Computed values

La on Ti's site in a stack of amorphous HfO2 between TiN(001) electrodes with 5.2 more O per nm², 1.2 Å from the electrode's outer plane at interface 1, at a site bonded to 5 N + 1 O, 8.6×10¹³ per cm² by PBEsol (remark: one site in one model; includes a wider rearrangement of the stack; only its sign was checked against measurements) -> shift of the electron barrier (positive if the effective work function rises) 0.13 eV
B interstitial in a metal–insulator–metal stack of amorphous Al2O3 with Ru(0001) electrodes, 1.5 Å from the outermost atomic plane of the electrode at interface 1, 10.5×10¹³ cm⁻² by PBEsol (remark: one site in one model; only its sign was checked against measurements) -> shift of the electron barrier (positive if the effective work function rises) 0.02 eV
substitutional Cl_O in the a-ZrO2-based stack between TiN(001) electrodes, O excess 5.2 nm⁻², 2.1 Å from the outermost atomic plane of the electrode at interface 1, coordinated by 1 Ti and 2 Zr, 8.6×10¹³ cm⁻² by PBEsol (remark: one site in one model; includes a wider rearrangement of the stack; another form of the defect shifts it differently; only its sign was checked against measurements) -> shift of the electron barrier (positive if the effective work function rises) -0.31 eV
Mg at Hf's lattice site in an m-HfO2(010) stack between Mo(110) electrodes, 2.8 Å from the outermost atomic plane of the electrode at interface 1, coordinated by 1 Mo and 5 O, 9.4×10¹³ cm⁻² by PBEsol (remark: one site in one model; includes another atom's leaving its site; another form of the defect shifts it differently; only its sign was checked against measurements) -> shift of the electron barrier (positive if the effective work function rises) 0.02 eV